{"compound": "AlH3(N(CH3)3) adsorbed on Mo(110) precovered with 5.3 Br per nm²", "system": "surface cell area 1.12 nm²", "method": "rev-vdW-DF2", "remark": "the layer rearranges into a higher form than its reference, and a lower one may exist; it may split as it lands", "Bader net charge Q_ads [e]": 0.07, "ΔΦ_ads [eV]": -1.34, "top harmonic vibrational frequency of the adsorbed species [cm^-1]": 3047}
{"compound": "low-density amorphous InGaZnO4 (5.53 g/cm³)", "system": "Ga atom (bonded to 4 O at 1.80 to 1.86 Å), quenched sample no. 1, free of defects", "method": "HSE06 on r2SCAN geometries", "remark": "such values missed their lab check; a learned potential made the glass", "⁷¹Ga quadrupole coupling constant (C_Q) [MHz]": -17.6}
{"compound": "tetragonal (P42/nmc) Hf0.5Zr0.5O2:Gd with Gd at a cation-site fraction of 6.25% and compensating V_O at an O-site fraction of 1.56%", "system": "εxx = εyy = -3% referred to the polar phase's (001) plane, this phase's own lowest-energy orientation, one SQS realization, Hf15Zr15Gd2O63", "method": "DFT-LDA", "remark": "the same calculation in r2SCAN+rVV10 missed its lab check", "one third of the trace of the static dielectric tensor at fixed strain": 33.6, "static εzz at fixed strain (z along both the film normal and the fourfold axis)": 22.5, "smallest eigenvalue of the static εr tensor at zero strain change": 22.5, "intermediate principal clamped static permittivity ε^S": 38.1, "maximum principal value of the clamped static dielectric tensor (constant strain)": 40.3}
{"compound": "Ru(0001) slab with H adatoms in threefold fcc sites at full monolayer coverage", "system": "N atom (bonded to 2 H, and to 2 Ru of the surface) of intact adsorbed NH2, adsorbed at an areal density of 0.99/nm²", "method": "r2SCAN ΔSCF on r2SCAN+rVV10 geometries", "remark": "at best metastable, as a reacted form is lower; a bond of the surface opens", "BE(N 1s) relative to the Fermi edge with single-line experimental calibration [eV]": 398.11}
{"compound": "monoclinic HfO2 (-111), hydroxylated to 2.3 terminal and 2.3 bridging OH per nm², with 3.1 HF adsorbed per nm²", "system": "1.31 nm² surface cell", "method": "RPBE//r2SCAN+rVV10", "vacuum level shift relative to the unmodified surface, referenced to the electrostatic potential deep in the slab [eV]": 0.03}
{"compound": "second intermediate in the aqueous cleavage of the Si-O bond of Si(OCH2CH3)3-OCH2CH3 by water", "system": "3 further explicit waters, in pure water, associative path; at this point: adduct", "method": "ωB97M-V/SMD//B3LYP-D4", "Wiberg bond index of the Si–O bond to the leaving group": 0.53, "intrinsic atomic orbital (IAO) charge on the Si center [e]": 1.83, "leaving-oxygen IAO charge [e]": -0.73}
{"compound": "clean β-Si3N4(0001) slab", "system": "Ga atom (bonded to 3 N of the surface) of reacted GaMe3 (split into Ga (on N) and 3 × CH3 (on Si)), adsorbed at an areal density of 0.67/nm²", "method": "r2SCAN on r2SCAN+rVV10 geometries", "remark": "the surface is metastable, as it has a lower form; other products may be lower", "Bader charge on Ga in the ground state [e]": 1.55, "Bader charge of Ga with the core hole (hole charge included) [e]": 1.80, "gain in QTAIM electron population of the adsorbate due to the core hole (exaggerates the charge transfer)": 0.65}
{"compound": "a-In-Ga-O (cation ratio In:Ga = 3:1)", "system": "In atom (bonded to 5 O at 2.05 to 2.23 Å), quenched sample no. 1, free of defects", "method": "LAK on r2SCAN geometries", "remark": "such values missed their lab check, which had only other elements; a learned potential made the glass; the sign means little, as η is near 1", "¹¹⁵In nuclear quadrupole coupling constant (C_Q) [MHz]": 118}
{"compound": "gaseous C4H3O (SMILES [c]1ccoc1)", "method": "ωB97M-V//ωB97X-D3(BJ)", "remark": "not checked against measurements", "adiabatic electron affinity (AEA) [eV]": 1.67}
{"compound": "amorphous phase of SiO2", "system": "reaction Si-O + NH3 → Si-NH2 + H-O of one molecule with one Si-O bond, in the product structure for one 1.63 Å bond of the attacked SiO4 unit, selected for low transition-state energy, the leaving O bridging 2 Si at an angle of 143°", "method": "r2SCAN+rVV10", "remark": "a learned potential made the glass", "Si–O distance (attacked atom to leaving atom) [angstrom]": 3.15, "distance from the molecule-derived N to the attacked Si site [angstrom]": 1.71, "distance of the transferred hydrogen atom from the molecule's nitrogen atom [angstrom]": 1.79, "d(O_leaving–H_transferred) [angstrom]": 0.99}
{"compound": "amorphous In-Ga-Zn oxide (In:Ga:Zn = 3:1:2)", "system": "O atom (bonded to 1 Ga and 2 Zn at 1.84 to 2.00 Å), defect-free, quenched sample 7", "method": "HSE06 on r2SCAN geometries", "remark": "such values missed their lab check; a learned potential made the glass", "¹⁷O NMR quadrupolar coupling parameter C_Q [MHz]": 4.17}
{"compound": "Si0.5Ge0.5(100)-(2×1), with one H on each dimer atom", "system": "reaction Ge-H* + Hf(NMe2)4 → Ge-Hf(NMe2)3* + HNMe2 (Hf(NMe2)4 = tetrakis(dimethylamido)hafnium), 1.22 nm² cell, gas at 10 Pa", "method": "transition-state theory on r2SCAN+rVV10", "remark": "this method missed its lab check on sticking probabilities; one random arrangement of the alloy", "Arrhenius Ea of the reaction from the adsorbed state at 250 °C [eV]": 0.30, "log10 of the prefactor of the reaction from the adsorbed state in s⁻¹ at 250 °C": 12.6, "log10(k/s⁻¹) from the adsorbed state at 250 °C": 9.7, "log10 of the reverse rate constant in s⁻¹ at 250 °C": 9.9, "log10 of the reaction probability per surface collision at 250 °C": -3.5}
{"compound": "wurtzite GaN with Hf on 18.8% of the cation sites and compensating vacancies on 6.25% of the cation sites", "system": "stress-free, one quasi-random Ga36Hf9N48 cell, uniform polarization reversal through the layered hexagonal structure", "method": "r2SCAN meta-GGA", "remark": "the same calculation in r2SCAN+rVV10 missed its lab check; real films switch at far lower fields", "forward intrinsic coercive field (maximum-slope estimate from the switching path) [MV/cm]": 26.3, "intrinsic switching field from the maximum slope of the energy path, backward [MV/cm]": 28.8}
{"compound": "beta-Ga2O3", "space_group": "C2/m, monoclinic", "system": "C-on-O substitution (CO), charge +3, spin 1/2, on the O site with 3 Ga at a mean 1.91 Å, about C1 symmetry, nucleus: Ga with 3 O at 1.81 to 1.86 Å and 1 C at 2.01 Å, 2.01 Å from the atom with the most spin", "method": "HSE06 hybrid DFT", "remark": "this charge is never the stable one; the isotropic part lacks core polarization", "smallest-magnitude principal value of the ⁶⁹Ga hyperfine tensor [MHz]": 33.7, "gallium-69 hyperfine parameter along the principal axis of second-strongest coupling [MHz]": 43.7, "largest-magnitude principal value of the ⁶⁹Ga hyperfine tensor [MHz]": 84.8}
{"compound": "otherwise H-terminated Si(110)", "system": "reaction SnH3* → SnH* + H2(g) (elimination from an adsorbed fragment; the group's H leaves with one of its own H atoms) at two bonded surface atoms (Si-SnH3 and Si-H), 1.25 nm² surface cell", "method": "transition-state theory on rev-vdW-DF2//r2SCAN+rVV10", "remark": "not checked against measurements; a higher saddle may lie on the way; the surface rearranged as it relaxed", "log₁₀ of the first-order rate constant for barrier crossing at 400 °C, in s⁻¹": 5.1, "log₁₀ of the first-order rate constant for barrier crossing at 600 °C, in s⁻¹": 7.0, "log₁₀ of the first-order rate constant for barrier crossing at 800 °C, in s⁻¹": 8.2, "log₁₀ of the first-order rate constant for barrier crossing at 1000 °C, in s⁻¹": 9.0}
{"compound": "amorphous phase of Si2N2O", "system": "reaction Si-N + H2O → Si-OH + H-N of one molecule with one Si-N bond, at a typical 1.75 Å bond making Si–N–Si angles of 109° and 121°, target Si bonded to 4 N, leaving N to 3 Si", "method": "r2SCAN+rVV10", "remark": "barely checked against measurements; a learned potential made the glass; probably about 0.2 eV too low, to judge by coupled cluster on molecules; the attacked bond doesn't fully break", "ΔE‡ (relative to the separated gas molecule and glass) [eV]": 2.06, "Ea (from the molecule's lowest state next to the bond) [eV]": 2.44}
{"compound": "rock-salt phase of AlN containing 8.33 at.% Ca (cation basis) and 8.33 at.% O (anion basis)", "system": "fully relaxed, single Al44Ca4N44O4 SQS", "method": "GGA-PBEsol", "remark": "the same calculation in r2SCAN+rVV10 missed its lab check", "energy above the wurtzite phase [meV per formula unit]": 220.0}
{"compound": "gaseous Si(CH2tBu)F3⁺", "system": "doublet, in loosely held pieces, cation of: trifluoro(neopentyl)silane", "method": "ωB97X-D3(BJ)", "stockholder (Hirshfeld) charge on Si [e]": 0.59, "lowest Hirshfeld (stockholder) charge at any one fluorine centre [e]": -0.19, "highest q_Hirshfeld among the F atoms [e]": -0.18, "net Hirshfeld spin population at the Si site": 0.14, "Hirshfeld spin density on each fluorine atom": 0.01}
{"compound": "aqueous equilibrium [MoO(O2)2(OH)(H2O)]⁻ ⇌ [MoO2(O2)2]²⁻ + H2O + H⁺", "system": "ligand, in any protonation state: peroxide", "method": "PBE0-D3(BJ)/SMD//B3LYP-D4 with 12 explicit outer waters", "remark": "the same calculation in ωB97M-V/SMD missed its lab check; the method's mean absolute error on like measurements is 2.2 log units", "pKa value at 25 °C": 4.1}
{"compound": "orthorhombic Hf0.5Zr0.5O2(100) film on an amorphous SiO2 substrate", "system": "O atom (bonded to 2 Zr at 2.02 to 2.11 Å and 1 Hf at 2.13 Å; 3.2 Å from the defect's centre; 1.9 Å into the orthorhombic Hf0.5Zr0.5O2 from the interface) at an O vacancy (charge -2; 0.3 Å into the orthorhombic Hf0.5Zr0.5O2 from the interface) in a stack", "method": "r2SCAN ΔSCF on HSE06 geometries", "remark": "atoms' shifts narrowly missed their lab check; one small model of the interface; the alloy is an ordered stand-in", "defect-induced shift in the O 1s binding energy of the same atom [eV]": -0.55}
{"compound": "hydroxylated α-Al2O3(0001) slab bearing 15.3 bridging OH per square nanometer of surface", "system": "band of the O-H stretch of weakly hydrogen-bonded OH bonded to two Al (the higher in wavenumber of 2 such; 2 modes per cell) at the reacting site after the step O-H* + MoOCl4 → O-MoOCl3* + HCl, cell area 1.4 nm²", "method": "r2SCAN+rVV10", "remark": "not checked against measurements; the product may have lower forms", "per-cell infrared absorption intensity for light polarized normal to the surface [km/mol]": 130}
{"compound": "HfZrO4", "space_group": "Pc", "system": "Al on Hf's site, polar orthorhombic phase, Hf and Zr in alternate (001) planes, charge 0, spin 1/2, about C1 symmetry, nucleus: O with 1 Al at 1.97 Å, 1 Hf at 2.04 Å and 1 Zr at 2.17 Å, 2.46 Å from the atom with the most spin", "method": "HSE06 hybrid DFT", "remark": "a lower, rearranged state exists", "atomic p spin population ρp (PAW sphere) [electrons]": 0.092}
{"compound": "H3PO4-assisted hydrolysis of the Si–H bond of the silicon cluster model Si(SiH3)3-H in aqueous solution", "system": "3 additional explicit water molecules, 1 M etchant, direct pathway without adduct formation", "method": "ωB97M-V/C-PCM//B3LYP-D4", "remark": "this method missed its lab check", "Gibbs free energy barrier at 25 °C (largest rise from the reactants or any preceding minimum) [kJ/mol]": 157.5, "log10 of the pseudo-first-order Eyring rate constant per bond in s⁻¹ at 25 °C and 1 mol/L etchant": -14.8}
{"compound": "the aqueous oxidation of the Ge-H bond of Ge(SiH3)F2-H (a cluster model of SiGe) by HO2⁻", "system": "3 further explicit waters, etchant at 1 mol/L, multistep oxidation", "method": "ωB97M-V/C-PCM//B3LYP-D4", "remark": "this method missed its lab check", "reactant-complex free energy at 25 °C, referenced to the free reactants [kJ/mol]": 1.2, "ΔGIM relative to the sum of the isolated reactants (adduct intermediate, T = 25 °C) [kJ/mol]": -43.7, "free energy of the product complex with respect to the isolated reactants at 25 °C [kJ/mol]": -442.1}
{"compound": "a 4-atom Ta cluster on Cu(111)", "system": "lowest heaped or upright form", "method": "r2SCAN+rVV10", "d_min(Ta-Ta) in the cluster [angstrom]": 2.57, "min. distance to a surface copper atom [angstrom]": 2.49, "cluster net charge from Bader analysis [e]": 1.36, "net spin magnetization of the cluster by Hirshfeld partitioning [μ_B]": 0.0, "energy to detach the cluster from the support with its shape held frozen (positive if bound) [eV]": 8.39}
{"compound": "wz-GaN with a cation-site In concentration of 8.33%", "system": "single-domain (0001) epitaxial film, -1% biaxial strain, alloy modeled by one Ga44In4N48 SQS", "method": "r2SCAN+rVV10", "remark": "not checked against measurements", "elastic stiffness constant C11 [GPa]": 364, "elastic stiffness constant C12 [GPa]": 149, "elastic stiffness constant C13 [GPa]": 104, "elastic stiffness constant C33 [GPa]": 403, "elastic stiffness constant C44 [GPa]": 89}
{"compound": "short-circuited Mo(110)/Pca2_1-Hf0.5Zr0.5O2(001)/Mo(110) heterostructure", "system": "t = 8 cation layers, ordered alloy, bcc Mo strained to film, monodomain, abrupt interfaces, P = 0 for cubic fluorite, +1/2 N per outermost cation at top interface, P down (away from top)", "method": "RPBE on r2SCAN+rVV10 geometries", "remark": "not checked against measurements", "change in conduction band offset at the top electrode relative to the stoichiometric interface [eV]": -0.12}
{"compound": "gas-phase dissociative ionization e⁻ + ZnCl(hmds) → Zn(hmds)⁺ + Cl + 2 e⁻", "system": "hmds: bis(trimethylsilyl)amido", "method": "B2GP-PLYP-D3(BJ)//ωB97X-D3(BJ)", "remark": "not checked against measurements", "minimum energy thermochemically required for the reaction at 0 K [eV]": 11.91}
{"compound": "reaction Nb(N(CH3)2)5(g) + Si2Cl6(g) + 1/2 H2(g) → NbSi2(s) + 5 HCN(g) + 5 CH4(g) + 6 HCl(g)", "method": "ωB97M(2) with measured sublimation enthalpies and rev-vdW-DF2's formation energy of the solid", "remark": "the same calculation in ωB97M-V missed its lab check", "ΔrH(298 K) [eV]": 6.88}
{"compound": "CH2OH on Rh(111) with 7.0 preadsorbed Cl atoms per nm²", "system": "surface cell area 1.01 nm²", "method": "rev-vdW-DF2", "shortest C–Rh bond length between adsorbate and surface [angstrom]": 2.09, "shortest O–Rh bond length between adsorbate and surface [angstrom]": 2.16, "C-H bond length of the adsorbed species [angstrom]": 1.10, "C-O bond length of the adsorbed species [angstrom]": 1.43, "O-H bond length of the adsorbed species [angstrom]": 1.00}
{"compound": "C2H6 adsorbed on W(110)", "method": "detailed balance with unit sticking on optB88-vdW//rev-vdW-DF2", "remark": "the same calculation in rev-vdW-DF2 missed its lab check on binding energies", "desorption rate constant at 200 °C, log10(k/s⁻¹)": 11.3, "desorption rate constant at 300 °C, log10(k/s⁻¹)": 11.7, "desorption rate constant at 400 °C, log10(k/s⁻¹)": 12.0}
{"compound": "Al3Ni2", "space_group": "P-3m1, trigonal", "system": "antisite disorder, degree of long-range order η = 0.00, 1 for perfect order, 0 for a random alloy", "method": "GGA-PBEsol", "remark": "the lattice partly rebuilt itself on relaxing; a cell changed shape, which a film might not allow", "crystallographic density Dx [g/cm^3]": 4.87, "volume change relative to the perfect crystal with the same number of lattice sites (uncertainty at least 0.5 percentage points) [%]": 0.5}